Computed values

* Be2 Hg1 P2 in P-3m1, trigonal: optB88-vdW density of states within about 0.2 eV of the Fermi level 0.280 states/eV per atom
* NiAs-type NiSb, at 15 GPa: WC density of states within about 0.2 eV of the Fermi level 0.423 states/eV per atom